Ca4NiPt3Ga2 (Cm) was studied in PBEsol, where its speed of sound (longitudinal, polycrystalline) equals 4.126 km/s, its speed of sound (shear waves, polycrystal) equals 2.165 km/s and its Debye temperature from elastic wave velocities equals 264.6 K.
PtPbBiO6 (P312, no. 149) was studied in MACE-MPA-0 (machine-learned potential), where its Voigt–Reuss–Hill shear modulus equals 32.49 GPa, its VRH-averaged elastic modulus E equals 80.18 GPa, its elastic stiffness c11 equals 140.7 GPa, its elastic stiffness c12 equals 65.60 GPa, its elastic stiffness c13 equals 24.98 GPa and its elastic stiffness c33 equals 41.76 GPa.